| Compound | Symmetry | Method | Remark | Result |
|---|---|---|---|---|
| NbS | P6̄m2 | r²SCAN with spin–orbit coupling + Boltzmann transport | the same calculation in r2SCAN missed its lab check | electrical resistivity due to phonon scattering at 373 K, current along a 30.6 μΩ·cm; electron-phonon resistivity at 373 K along [001] 17.0 μΩ·cm; directionally averaged electron-phonon resistivity at 373 K 24.2 μΩ·cm |
| CaCu5-type YCu₅ | - | r²SCAN + Boltzmann transport | this method missed its lab check | electrical resistivity due to phonon scattering at 373 K, current along a 15.5 μΩ·cm; electron-phonon resistivity at 373 K along [001] 7.08 μΩ·cm; directionally averaged electron-phonon resistivity at 373 K 11.1 μΩ·cm |
| YPd₂Si₂ | I4/mmm | PBEsol + Boltzmann transport | the same calculation in r2SCAN missed its lab check | electrical resistivity due to phonon scattering at 373 K, current along a 27.9 μΩ·cm; electron-phonon resistivity at 373 K along [001] 11.7 μΩ·cm; directionally averaged electron-phonon resistivity at 373 K 19.1 μΩ·cm |
| NiCuSb₂ | P3̄m1 | r²SCAN with spin–orbit coupling + Boltzmann transport | the same calculation in r2SCAN missed its lab check | electrical resistivity due to phonon scattering at 373 K, current along a 10.3 μΩ·cm; electron-phonon resistivity at 373 K along [001] 17.8 μΩ·cm; directionally averaged electron-phonon resistivity at 373 K 12.0 μΩ·cm |
| Mo₃B₂ | P4/mbm | RPBE + Boltzmann transport | the same calculation in r2SCAN missed its lab check | electrical resistivity due to phonon scattering at 373 K, current along a 26.9 μΩ·cm; electron-phonon resistivity at 373 K along [001] 41.8 μΩ·cm; directionally averaged electron-phonon resistivity at 373 K 30.5 μΩ·cm |
| Ti₂Rh | I4/mmm | PBEsol + Boltzmann transport | the same calculation in r2SCAN missed its lab check | electrical resistivity due to phonon scattering at 373 K, current along a 10.7 μΩ·cm; electron-phonon resistivity at 373 K along [001] 19.1 μΩ·cm; directionally averaged electron-phonon resistivity at 373 K 12.6 μΩ·cm |
| NiB | Cmcm | RPBE + Boltzmann transport | the same calculation in r2SCAN missed its lab check | electrical resistivity due to phonon scattering at 373 K, current along a 18.2 μΩ·cm; electrical resistivity due to phonon scattering at 373 K, current along b 14.4 μΩ·cm; electron-phonon resistivity at 373 K along [001] 12.8 μΩ·cm; directionally averaged electron-phonon resistivity at 373 K 14.8 μΩ·cm |
| NbPd₂ | Immm | RPBE + Boltzmann transport | the same calculation in r2SCAN missed its lab check | electrical resistivity due to phonon scattering at 373 K, current along a 14.4 μΩ·cm; electrical resistivity due to phonon scattering at 373 K, current along b 15.1 μΩ·cm; electron-phonon resistivity at 373 K along [001] 29.1 μΩ·cm; directionally averaged electron-phonon resistivity at 373 K 17.6 μΩ·cm |
| MoIr3 | P63/mmc | RPBE + Boltzmann transport | the same calculation in r2SCAN missed its lab check | electrical resistivity due to phonon scattering at 373 K, current along a 20.4 μΩ·cm; electron-phonon resistivity at 373 K along [001] 19.7 μΩ·cm; directionally averaged electron-phonon resistivity at 373 K 20.2 μΩ·cm |
| NbRh₃ | P6₃/mmc | r²SCAN with spin–orbit coupling + Boltzmann transport | the same calculation in r2SCAN missed its lab check | electrical resistivity due to phonon scattering at 373 K, current along a 15.0 μΩ·cm; electron-phonon resistivity at 373 K along [001] 14.0 μΩ·cm; directionally averaged electron-phonon resistivity at 373 K 14.6 μΩ·cm |
| L10 PdCd | - | PBEsol + Boltzmann transport | the same calculation in r2SCAN missed its lab check | electrical resistivity due to phonon scattering at 373 K, current along a 5.26 μΩ·cm; electron-phonon resistivity at 373 K along [001] 2.64 μΩ·cm; directionally averaged electron-phonon resistivity at 373 K 3.95 μΩ·cm |
| MoP | P-6m2 | RPBE + Boltzmann transport | the same calculation in r2SCAN missed its lab check | electrical resistivity due to phonon scattering at 373 K, current along a 17.0 μΩ·cm; electron-phonon resistivity at 373 K along [001] 12.6 μΩ·cm; directionally averaged electron-phonon resistivity at 373 K 15.2 μΩ·cm |